First-principles data

## the gas-phase ligand exchange TiH3I + AlH3 → TiH4 + AlH2I
collision-limit rate theory on ωB97M-V//ωB97X-D3(BJ) results
remark: not checked against measurements; no saddle was found, and the real rate may be far lower; the pair may be trapped as a complex
common logarithm of an upper bound on the high-pressure-limit reaction probability per collision at 100 °C: -5.7
common logarithm of an upper bound on the high-pressure-limit reaction probability per collision at 200 °C: -4.6
common logarithm of an upper bound on the high-pressure-limit reaction probability per collision at 300 °C: -3.8
common logarithm of an upper bound on the high-pressure-limit reaction probability per collision at 400 °C: -3.3